compound	case	theory	remark	E_seg,min (from a substitutional site in bulk CoSi, negative if bound) [eV]
substitutional Cl on Si sites at the CoSi(001)/TiN(111) interface (B20 CoSi, N-terminated TiN)	Γ = 1/1.15 atoms/nm², 6:15 interface supercell, twisted by 0°, TiN lattice strained 1.5% and -2.4%	RPBE	not checked against measurements; an idealized interface, with no sites tried inside the TiN; the host has moments that may be an artifact; the interface was relaxed in a higher electronic state	-1.84